Calculated properties

TlInGa2P4 in I-4, tetragonal / HSE06 hybrid DFT / theoretical least direct gap 1.44 eV / theoretical band gap with spin-orbit coupling 1.40 eV / density 5.22 g/cm³ / energy above competing phases 63 meV/atom
K6Mg3As4S13 in R3c, rhombohedral / HSE06 hybrid DFT / theoretical least direct gap 3.20 eV / density 2.30 g/cm³ / energy above competing phases 37 meV/atom
GaGeCN in R3m / r2SCAN meta-GGA / theoretical least direct gap 2.34 eV
SnTa4O11 in P2/c, monoclinic / HSE06 hybrid DFT / theoretical least direct gap 3.27 eV / density 8.42 g/cm³ / energy above competing phases 4 meV/atom
K2InGaSn4 in Cc, monoclinic / HSE06 hybrid DFT / theoretical least direct gap 1.19 eV
aluminum oxyfluoride in R3m, rhombohedral / r2SCAN+rVV10 / theoretical least direct gap 6.69 eV
Nd2MoO6 in C2/c, monoclinic / HSE06 hybrid DFT (remark: 4f levels left out) / theoretical least direct gap 3.54 eV
Cs4HgCdSn2 in C2/m, monoclinic / HSE06 hybrid DFT / theoretical least direct gap 0.62 eV
hexagonal Y2O2S in P-3m1 / HSE06 hybrid DFT / theoretical least direct gap 4.39 eV
yttrium titanium tantalate in P2/m, monoclinic / r2SCANh / theoretical least direct gap 4.66 eV / theoretical band gap with spin-orbit coupling 4.65 eV / density 6.17 g/cm³ / energy above competing phases 36 meV/atom
LiDy4MgHfTaO12 in P-1, triclinic / HSE06 hybrid DFT (remark: 4f levels left out) / theoretical least direct gap 5.74 eV
PbSeS in Ima2, orthorhombic / r2SCANh / theoretical least direct gap 1.20 eV / density 6.92 g/cm³ / energy above competing phases 64 meV/atom